With r²SCAN+rVV10, we obtain for Y₂PtTe₂ [Pnma] a density of 7.62 g/cm³, an energy above competing phases of 158 meV/atom, a cohesive energy of 5.34 eV/atom and a states at Fermi level of 0.10 per eV per atom.

Calculations on Ga₅TiO₉F [C2/m] with rev-vdW-DF2 yield a density of 5.29 g/cm³ and an energy above competing phases of 48 meV/atom.

Calculations on ordered Hg₀.₅Cd₀.₂₅Zn₀.₂₅Se₀.₂₅S₀.₇₅ [Cm] with DFT-r2SCAN yield a density of 6.29 g/cm³, an energy above competing phases of 38 meV/atom and a cohesive energy of 2.39 eV/atom.

With DFT-r2SCAN, we obtain for Ni₃CuGa₃Al [R3] a density of 7.96 g/cm³, an energy above competing phases of 56 meV/atom, a cohesive energy of 4.12 eV/atom and a states at Fermi level of 0.21 per eV per atom.

With DFT-r2SCAN, we obtain for Gd₈Fe₇O₂₄ [P-1] a density of 7.47 g/cm³, an energy above competing phases of -6 meV/atom and a cohesive energy of 6.13 eV/atom.

With DFT-r2SCAN, we obtain for Ti₂CuAu₂ [I4/mmm] a density of 11.56 g/cm³, a cohesive energy of 4.36 eV/atom and a states at Fermi level of 0.49 per eV per atom.

With DFT-r2SCAN, we obtain for Sc2Ga5IrO12 [P-1] a density of 6.03 g/cm³ and a cohesive energy of 5.50 eV/atom.

Calculations on Ba₂NiIrO₆ [P3m1] with r²SCAN+U yield a density of 7.72 g/cm³, an energy above competing phases of 30 meV/atom and a states at Fermi level of 0.14 per eV per atom.

With DFT-r2SCAN, we obtain for Hf₂BN [P6₃/mmc] a density of 12.80 g/cm³, a cohesive energy of 7.29 eV/atom and a states at Fermi level of 0.242 per eV per atom.

With r²SCAN+rVV10, we obtain for CdAlSbSe [R3m] a density of 4.93 g/cm³, an energy above competing phases of -15 meV/atom and a cohesive energy of 3.16 eV/atom.

With r²SCAN+rVV10, we obtain for AgCuSc2O4 [R-3m] a density of 5.15 g/cm³, an energy above competing phases of 71 meV/atom and a cohesive energy of 5.97 eV/atom.

With r²SCAN+rVV10, we obtain for Sb₃NF₆ [R3] a density of 4.44 g/cm³, an energy above competing phases of 85 meV/atom and a cohesive energy of 3.75 eV/atom.

With r²SCAN+rVV10, we obtain for Ca₃Sc₈Ga₃S₁₆ [R-3m] a density of 3.12 g/cm³, an energy above competing phases of 92 meV/atom, a cohesive energy of 5.23 eV/atom and a states at Fermi level of 0.20 per eV per atom.

Calculations on Cd₂Cr₃IrS₈ [C2/m] with DFT-r2SCAN yield a density of 5.12 g/cm³, an energy above competing phases of 93 meV/atom and a cohesive energy of 3.92 eV/atom.

When CaAl2O4 (P21/c) is measured, the density is 2.98 g/cm³. With DFT-r2SCAN, we obtain for CF-type monocalcium aluminate a density of 3.99 g/cm³, an energy above competing phases of 32 meV/atom and a cohesive energy of 6.24 eV/atom.

With r²SCAN+rVV10, we obtain for Mg(BF₄)₂ (magnesium tetrafluoroborate) [C2/m] a density of 2.71 g/cm³, an energy above competing phases of -45 meV/atom and a cohesive energy of 5.27 eV/atom.